formula, symmetry, case, theory, result
In2GaAlO6, R3, -, PBE, average electron effective mass 0.22 m_e
Ba3ZrHf2O9, P4/mmm, "+3% uniaxial strain along [001], other dimensions held", LDA, strain-induced change in total energy 12.64 meV per atom; applied uniaxial stress (σ > 0 for tension) 9.475 GPa